Compound; Space group; System; Functional; Remark; Magnetic moment [μB per atom]; observed
Mn2SbCl; P3m1; on the lattice of Mn2AsCl; AM05; -; 1.9; -
hafnium vanadium oxide HfV3O8; Pm, No. 6; -; GGA-PBE; -; 0.2; -
ordered Ru2Ge0.5Si0.5; P-6m2, No. 187; -; r2SCAN meta-GGA; -; 0.4; -
magnesium chromium iron oxide Mg2Cr3FeO8; C2/m, No. 12; -; PBE+U; -; 0.1; -
gold manganese iron oxide AuMn2FeO4; Pmmm, No. 47; -; GGA-PBE; -; 1.3; -
Mn3Fe3Ni4 intermetallic; P4/mmm, No. 123; +3.6% strain along [110], no Poisson relaxation; GGA-PBEsol; doubtful; 1.0; -
zirconium cobalt hydride ZrCoH3; Cmcm, No. 63; -; GGA-PBE; -; 0.2; -
anti-ThCr2Si2-type BiGd2O2; -; -; GGA-PBEsol; -; 2.8; -
FeCoNi6 intermetallic; P4/mmm, No. 123; -; GGA-PBE; -; 1.0; -
Ca2FeO6Sb; P4/mmm, No. 123; -; LAK; -; 0.5; -
CoAgCu6 intermetallic; P4/mmm, No. 123; under biaxial strain of -2% in the (001) plane; GGA-PBEsol; -; 0.1; -
Ni2Cl3Br; C2/m; +1% biaxial strain in the (001) plane; rev-vdW-DF2; -; 0.7; -
barium iron zirconium oxide BaFe2ZrO6; P4/mmm, No. 123; -; GGA-PBEsol; -; 0.5; -
half-Heusler MnPtSn; -; -; r2SCAN meta-GGA; -; 1.3; saturation moment per atom = 1.17 μB (ground state)
La2TiGaO6; P4/mmm; at 20 GPa; r2SCAN+D3(BJ)-ATM; -; 0.1; -
iron cobalt boride Fe3CoB4; Pm, No. 6; -; DFT-LDA; -; 0.4; -